DFT results

crystal; symmetry; case; functional; remark; result
BaCaTe2; R3m; on the lattice of BaSrTe2; DFT-r2SCAN; -; "mean distance to the nearest neighbour 3.378 Å; mean distance from the Ca site to its 6 nearest neighbours 3.323 Å"
MgHgZn2Se4; P-4m2; (001) plane strained biaxially by -3%; PET-OMat-S (machine-learned potential); -; volume 25.5 Å³/atom
ZnTl2SiSe4; I-42m; -; SOGGA11; doubtful: it relaxed to a cell whose proportions differ from the given one's by over 8%; lowest optical phonon at the zone centre (negative if imaginary) -76.19 cm⁻¹
Mg3Sn3S2Se4; P-3m1; -; DFT-PBEsol; without LO-TO splitting; highest zone-center phonon 315 cm-1
Cu2CdSiS2TeSe; P1; -; DFT-HSE06; -; formation energy -0.52 eV/atom
SrAgAsO4; Cmcm; -; DFT-PBEsol; -; "hole mass (harmonic mean over directions) 1.441 m_e; shear modulus (Hill average) 24.57 GPa; Young's modulus (Hill average) 67.32 GPa; Poisson's ratio (Hill average) 0.370; longitudinal speed of sound in a polycrystal 4.738 km/s; transverse speed of sound in a polycrystal 2.153 km/s"
ZrMoS4; Pm; -; r2SCAN+D3(BJ); -; "lattice constant a 5.907 Å; lattice constant b 3.337 Å; lattice constant c 6.311 Å; density 4.419 g/cm³; mean distance to the nearest neighbour 2.448 Å; β of the conventional cell 107.7 °"
HfIrRhIn; I-4m2; -; DFT-r2SCAN; -; volume 16.7 Å³/atom
FrCsAt2; P4/mmm; -; DFT-r2SCAN; -; static dielectric constant 7.5
Pb3SiO6; R-3; -; M11; -; calculated band gap 6.03 eV
Rb2Ga2SiGe; P-6m2; (0001) plane strained biaxially by +2%; MACE-MPA-0 (machine-learned potential); -; volume 30.8 Å³/atom
YOs2P2; I4/mmm; -; PET-OMat-S (machine-learned potential); -; lowest optical phonon at the zone centre (negative if imaginary) 69.73 cm⁻¹
SnSb2Te4; R-3m; (0001) plane strained biaxially by -1.2%; BEEF-vdW; -; lowest optical phonon at the zone centre (negative if imaginary) 30.34 cm⁻¹
A15 V3Au; Pm-3n; -; vdW-DF3-opt2; -; formation energy -0.06 eV/atom
Ba3Mg2As4; C2/m; at p = 3 GPa; DFT-r2SCAN; -; volume 28.0 Å³/atom
SrCu2O2; I41/amd; -0.8% strain applied along the [110] axis; rigid-ion Morse (force field); doubtful: it relaxed to a cell whose proportions differ from the given one's by over 8%; volume 13.6 Å³/atom
ThCr2Si2-type SrCo2Si2; I4/mmm; -; PET-OMat-S (machine-learned potential); -; lowest optical phonon at the zone centre (negative if imaginary) 150.0 cm⁻¹
Mn2OSe; I-42d; -; PET-OMat-S (machine-learned potential); not the ground state; lowest optical phonon at the zone centre (negative if imaginary) 67.32 cm⁻¹
AcCuOTe; P4/nmm; -; DFT-HSE06; -; volume 21.9 Å³/atom
B2 RhGa; Pm-3m; -; HISS; -; calculated band gap 0.00 eV
CsRbLi2Zn2O4; C222; -; rMS-RPBEl; -; volume 15.6 Å³/atom
BeZnTeSe; Pmc21; -; PBEsol+D3(BJ); doubtful: it includes the strain energy of another functional's geometry; formation energy -0.43 eV/atom
CsRbSn2O3; R-3m; at p = 1.5 GPa; DFT-HSE06; -; calculated smallest direct gap 1.623 eV
Sr2SBr2; R-3m; -; PET-OMAD-S+D3(BJ) (machine-learned potential); -; formation energy -2.36 eV/atom